DFT-PBE gives the neutral Ga vacancy (next to 1 N) in Ga₂NP (P3m1) (36 atoms per supercell, pure elements as reference) an energy of formation of 2.18 eV.